Computed values

revM06 predicts that CaSb2O4 (C2/m, #12) has a calculated band gap of 4.7 eV. PET-OMat-S (machine-learned potential) predicts that Ba3SrCa4Si4 (Pm, #6) has a shear modulus (Hill average) of 19.26 GPa, a Young's modulus (Hill average) of 48.12 GPa, a highest zone-centre vibration of the computed cell of 220.8 cm⁻¹, a Poisson's ratio (Hill average) of 0.249, a longitudinal speed of sound in a polycrystal of 4.186 km/s and a transverse speed of sound in a polycrystal of 2.419 km/s. AM05 gives LaFeGe (P4/nmm, #129) (remark: doubtful: it includes the strain energy of another functional's geometry) a formation energy of -0.5 eV/atom. HSE06 predicts that FeRuAlP (Pmm2) (1 + 1 superlattice) (remark: doubtful: the cell isn't fully relaxed) has a formation energy of -0.3 eV/atom. r2SCAN gives Ni6SnSb (R-3m, #166) (2 + 2 superlattice) a density of states within about 0.4 eV of the Fermi level of 0.614 states/eV per atom. r2SCAN+rVV10 predicts that CoNi3Se4 (P-43m, #215) has a formation energy of -0.3 eV/atom. WC predicts that Na2SrCaSb2 (P-4m2, #115) (1 + 1 superlattice) (remark: doubtful) has a hole mass (harmonic mean over directions) of 3.446 m_e. LAK gives Pd6SnPb (R-3m, #166) (2 + 2 superlattice) a calculated band gap of 0.0 eV.